{"formula": "tetragonal Ta3WMo2", "sg": "P4/mmm, no. 123", "xc": "optB88-vdW", "DOS within ~0.2 eV of E_F [states/eV per atom]": 0.688}
{"formula": "tetragonal TiCoSi", "sg": "P4/nmm, no. 129", "case": "at 15 GPa", "xc": "DFT-LDA", "DOS within ~0.2 eV of E_F [states/eV per atom]": 0.796}
{"formula": "rhombohedral ordered TaSi1.5Ge2.5", "sg": "R3m, no. 160", "xc": "r2SCAN meta-GGA", "DOS within ~0.2 eV of E_F [states/eV per atom]": 0.509}
{"formula": "orthorhombic Hf3TaC4", "sg": "Cmmm, no. 65", "xc": "SOGGA", "DOS within ~0.2 eV of E_F [states/eV per atom]": 0.191}
{"formula": "trigonal ordered InSb0.75As0.25", "sg": "P3m1, no. 156", "xc": "HSE06 hybrid DFT", "DOS within ~0.2 eV of E_F [states/eV per atom]": 0.021}
{"formula": "orthorhombic ReIr5", "sg": "Cmmm, no. 65", "case": "+1.5% biaxial strain in the (001) plane", "xc": "r2SCAN+SOC", "DOS within ~0.2 eV of E_F [states/eV per atom]": 0.769, "strain energy per atom [meV per atom]": 13.04, "direction-averaged in-plane stress σ_ip (positive for tension) [GPa]": 9.450}
{"formula": "rhombohedral Mg2SnGeSe6", "sg": "R3, no. 146", "xc": "DFT-LDA", "DOS within ~0.2 eV of E_F [states/eV per atom]": 0.128}
{"formula": "trigonal CaCoPtO6", "sg": "P312, no. 149", "case": "on the lattice of CaIrPtO6", "xc": "r2SCAN+rVV10", "DOS within ~0.2 eV of E_F [states/eV per atom]": 0.459, "spin polarization P close to the Fermi level [%]": -96.14, "maximum spin magnetic moment on a single atom [Bohr magnetons]": 0.977}
{"formula": "tetragonal PtAl4", "sg": "I4/mmm, no. 139", "case": "on the lattice of CoAl4", "xc": "GGA-PBEsol", "DOS within ~0.2 eV of E_F [states/eV per atom]": 0.331}
{"formula": "orthorhombic TaMo2N3", "sg": "Amm2, no. 38", "case": "on the lattice of TaNb2N3", "xc": "r2SCAN meta-GGA", "DOS within ~0.2 eV of E_F [states/eV per atom]": 0.550, "ħω_p (directional average) [eV]": 4.923, "product of resistivity and electron mean free path, averaged over directions [10⁻¹⁶ Ω m²]": 9.155}
{"formula": "rhombohedral MgSe2", "sg": "R-3m, no. 166", "case": "+1.2% biaxial strain in the (0001) plane", "xc": "GGA-PBEsol", "DOS within ~0.2 eV of E_F [states/eV per atom]": 0.105, "strain energy per atom [meV per atom]": 1.915, "direction-averaged in-plane stress σ_ip (positive for tension) [GPa]": 1.030}
{"formula": "tetragonal ScY3Ag2", "sg": "P4/mmm, no. 123", "case": "on the lattice of LaY3Ag2", "xc": "rev-vdW-DF2", "DOS within ~0.2 eV of E_F [states/eV per atom]": 1.296}
{"formula": "trigonal TiMo3Ga2C2", "sg": "P3m1, no. 156", "xc": "r2SCAN+SOC", "DOS within ~0.2 eV of E_F [states/eV per atom]": 0.421}
{"formula": "trigonal Ta5V", "sg": "P-3m1, no. 164", "xc": "r2SCAN meta-GGA", "remark": "doubtful", "DOS within ~0.2 eV of E_F [states/eV per atom]": 1.304}
{"formula": "trigonal Au2Al2SeTe3", "sg": "P3m1, no. 156", "xc": "r2SCAN+rVV10", "remark": "doubtful: it relaxed to a cell whose proportions differ from the given one's by over 8%", "DOS within ~0.2 eV of E_F [states/eV per atom]": 0.348}
{"formula": "TiVW2", "sg": "Cmmm", "xc": "HSEsol", "DOS within ~0.2 eV of E_F [states/eV per atom]": 0.797, "mean magnitude of the group velocity on the Fermi surface [10⁵ m/s]": 4.487}